With optB86b-vdW on r²SCAN geometries, we obtain for manganese impurity atoms dissolved in CMo [P-6m2] (rich limits set by the pure elements or spontaneous vacancies, ignoring other compounds) (remark: the same calculation in r2SCAN missed its lab check) an equilibrium activation energy Q for diffusion via Mo vacancies in the Mo-rich limit, measured from its lowest-energy site of 9.16 eV, an equilibrium activation energy Q for diffusion via C vacancies in the Mo-rich limit, measured from its lowest-energy site of 6.77 eV, an equilibrium activation energy Q for diffusion via Mo vacancies in the C-rich limit, measured from its lowest-energy site of 8.71 eV and an equilibrium activation energy Q for diffusion via C vacancies in the C-rich limit, measured from its lowest-energy site of 8.12 eV. Calculations on niobium impurity atoms dissolved in CMo2 [Pbcn] (rich limits set by the pure elements or spontaneous vacancies, ignoring other compounds) with r2SCAN meta-GGA (remark: this method missed its lab check) yield an equilibrium activation energy Q for diffusion via Mo vacancies in the Mo-rich limit, measured from its lowest-energy site of 5.05 eV and an equilibrium activation energy Q for diffusion via Mo vacancies in the C-rich limit, measured from its lowest-energy site of 4.80 eV.